compound & symmetry & system & functional & remark & result \\
\hline
organosilicate glass (SiCOH) with 25% of its bridges as Si-CH$_2$-Si (Si$_{32}$C$_{16}$O$_{48}$H$_{32}$ model) & - & reaction Si-C + H2O → Si-OH + H-C of one molecule with one Si-C bond, cleavage product of one typical scissile bond (1.86 Å), from attack at Si bearing 2 O and 2 C, leaving-group C attached to 2 H and 2 Si at 108°, 110° and 118° to the original bond & r2SCAN+rVV10 & the glass is a bond-switching model & Bader charge of the attacked Si 3.13 e; Bader charge of the leaving C -0.77 e; Bader charge of the molecule's O -1.44 e; Bader charge of the transferred H 0.03 e \\
Sb-doped 3C-SiC (F-43m, 7.6×10²⁰ cm⁻³, 1.56% of Si sites substituted) & - & non-SOC calculation, ordered array of neutral impurities, host at its undoped r2SCAN lattice constants & TASK on r2SCAN geometries & not checked against measurements & band velocity relative to the undoped band's (corrected for the array's band folding, at the Fermi surface) 1; spectral weight kept by the unfolded band (at the Fermi surface) 99 %; share of the band on Sb (at the Fermi surface) 4.7 %; share of the band on the replaced atom before doping (at the Fermi surface) 1.1 % \\
diamond (carbon) & - & substitutional silicon neighboring the hydrogen interstitial, charge -1, C3v symmetry, local vibrational mode: the highest of 2, mainly a stretch of Si-H & r2SCAN & - & harmonic wavenumber 2756 cm-1; harmonic wavenumber (D in place of the defect's H) 1976 cm-1 \\
wurtzite gallium(III) nitride & P6$_3$mc & iron interstitial, charge +1, spin 3/2, about C3v symmetry, nucleus: Ga with 4 N at 1.94 to 1.95 Å, 4.04 Å from the atom with the most spin, mean of 3 alike & DD-PBE0 on HSE06 geometries & - & quadrupole coupling eQVzz/h of ⁶⁹Ga 5.98 MHz; net spin on the atom (in its Voronoi cell) 0.010 electrons \\
reconstructed fluorinated rutile TiO$_2$(110) surface with terminal and bridging F, after adsorption of 1.7 HF/nm² & - & 1.15 nm² supercell & RPBE//r2SCAN+rVV10 & a rebuilt layer, which a real surface needn't reach; sensitive to the slab's thickness & shift of the vacuum level from the unmodified surface (against the potential deep in the slab) -0.39 eV \\
methylated amorphous SiO$_2$ with 2.8 × 10¹⁴ Si-CH$_3$/cm² and 1.4 × 10¹⁴ OH/cm² (SiOCH model) & - & reaction [C4H10O3Si]H* + Ru(EtCp)2 → [C4H10O3Si]Ru(EtCp)* + EtCpH (Ru(EtCp)2 = bis(ethylcyclopentadienyl)ruthenium) at a full inhibitor layer of butyltrihydroxysilane (bound by Si(nBu)(OH)3 → SiC4H11O3* + H*; 2.8 per nm²), at a gas pressure of 10 Pa, in a 1.45 nm² simulation cell & transition-state theory on optB88-vdW//r2SCAN+rVV10 & not checked against measurements; one patch of a glass that a learned potential made; the slab may have a lower form; with estimated vibrations & log10 of the net rate per site in s⁻¹, ignoring competing reactions (150 °C) -17.6; log10 of the net rate per site in s⁻¹, ignoring competing reactions (250 °C) -13.5; log10 of the net rate per site in s⁻¹, ignoring competing reactions (350 °C) -11.2 \\
bond scission of adsorbed MoOI$_3$ that gives MoOI$_2$* and I* on molybdenum (321) & - & - & harmonic transition-state theory on optB88-vdW//rev-vdW-DF2 & the same calculation in rev-vdW-DF2 missed its lab check on barriers; a bond is so stretched that an adsorbate may be little more than its pieces; the barrier may be too low, as DFT didn't follow the whole path & log10 of the backward rate constant in s⁻¹ (300 °C, per site at unit coverages) 4.0 \\
Li dissolved interstitially in a-SiCN:H with 39% H & - & charge state +1, averaged over cells & PBEsol on r2SCAN geometries & not checked against measurements; the glass is a bond-switching model & barrier to migrate 10 Å from its lowest site 1.07 eV \\